First-principles data

The reaction Ru(EtCp)* + H2 → RuH(EtCp)* + H* (with that H on an atom that held the fragment) on amorphous HfO2 at a coverage of 6.7 OH/nm² after conversion of one O-H* site to O-Ru(EtCp)* by Ru(EtCp)₂ with release of EtCpH (1.19 nm² cell) was studied in ωB97M-V//r2SCAN+rVV10 (remark: not checked against measurements; one patch of a glass that a learned potential made; the reference surface relaxed to a lower form), where its transition-state energy (relative to the separated reactants) equals 0.56 eV and its reaction energy (from the separated reactants to the adsorbed products) equals 0.44 eV.
Within HSE06-D3(BJ)//r2SCAN+rVV10, the reaction C-H* + RuO4 → C-(RuO4·H)* at a full inhibitor layer of butylphosphonic acid (bound by BuPO3H2 + OH* → PC4H10O3* + H2O; 0.7 per nm²) on methylated amorphous SiO2 (a model of SiOCH), with 2.8 Si-CH3 and 1.4 OH per nm² (1.45 nm² cell) (remark: not checked against measurements; one patch of a glass that a learned potential made; the slab may have a lower form) is found to have a transition-state energy (relative to the separated reactants) of 0.78 eV, an activation barrier (from the adsorbed state) of 1.26 eV, a shift of the transition-state energy by the inhibitor (inhibited less uninhibited surface, each at its best site) of 0.18 eV and a reaction energy (from the separated reactants to the adsorbed products) of -1.73 eV.
The reaction HfCp(NMe2)3 → Hf(C5H5)(NMe2)2* + NMe2* (HfCp(NMe2)3 = (cyclopentadienyl)tris(dimethylamido)hafnium) at a full inhibitor layer of ethanethiol (bound by EtSH → C2H5S* + ½ H2; 6.3 per nm²), less one molecule per cell, on clean (0001) facet of Ru (1.57 nm² cell) was studied in r2SCAN+rVV10 (remark: not checked against measurements; from a constrained structure, not a true saddle), where its transition-state energy (relative to the separated reactants) equals 3.97 eV, its activation barrier (from the adsorbed state) equals 4.75 eV and its shift of the transition-state energy by the inhibitor (inhibited less uninhibited surface, each at its best site) equals 6.46 eV.
The reaction HfCpCl3 → C5H4Cl3Hf* + H* (by C-H scission; HfCpCl3 = trichloro(cyclopentadienyl)hafnium) on bare W(110) (1.13 nm² cell) was studied in r2SCAN+rVV10 (remark: this method missed its lab check on barriers; a lower path may exist), where its transition-state energy (relative to the separated reactants) equals -2.90 eV.
Within HSE06-D3(BJ)//r2SCAN+rVV10, the reaction N-H* + MoCl5 → N-MoCl4* + HCl at a full inhibitor layer of butylamine (bound by BuNH2 → C4H11N*; 1.7 per nm²), less one molecule per cell, on a-Si3N4 with 4.3 NH2/nm² and 4.3 NH/nm² (1.16 nm² cell) (remark: not checked against measurements; an unconfirmed saddle; its edge-sharing tetrahedra may be unusually reactive; one patch of a glass that a learned potential made; the slab has a lower form) is found to have a transition-state energy (relative to the separated reactants) of -1.67 eV, an activation barrier (from the adsorbed state) of 0.22 eV and a shift of the transition-state energy by the inhibitor (inhibited less uninhibited surface, each at its best site) of -0.41 eV.
The reaction O-H* + WF6 → O-WF5* + HF on amorphous Al2O3 with 7.2 OH per nm² (1.11 nm² cell) was studied in r2SCAN+rVV10 (remark: this method missed its lab check on barriers; a higher saddle may lie on the way; one patch of a glass that a learned potential made; other bonds change too; the slab has a lower form), where its transition-state energy (relative to the separated reactants) equals -0.72 eV.
Within rev-vdW-DF2//r2SCAN+rVV10, the reaction MoCl5 → MoCl4* + Cl* at a full inhibitor layer of pivalic acid (bound by tBuCOOH → C5H9O* + O* + ½ H2; 2.6 per nm²) on clean (110) facet of Mo (1.54 nm² cell) (remark: not checked against measurements; the inhibitors move aside, over an unknown barrier; the top may be a constrained point on the way into the layer) is found to have a transition-state energy (relative to the separated reactants) of -0.55 eV.
The reaction Mo(PhEt)2 → Mo(PhEt)* + PhEt* (Mo(PhEt)2 = bis(ethylbenzene)molybdenum) at a full inhibitor layer of pyridine (bound by pyridine → C5H4N* + ½ H2; 4.5 per nm²) on TiN(100) (clean surface) (1.78 nm² cell) was studied in r2SCAN+rVV10 (remark: not checked against measurements; a structure isn't fully relaxed; from a constrained structure, not a true saddle), where its transition-state energy (relative to the separated reactants) equals 7.89 eV and its shift of the transition-state energy by the inhibitor (inhibited less uninhibited surface, each at its best site) equals 7.91 eV.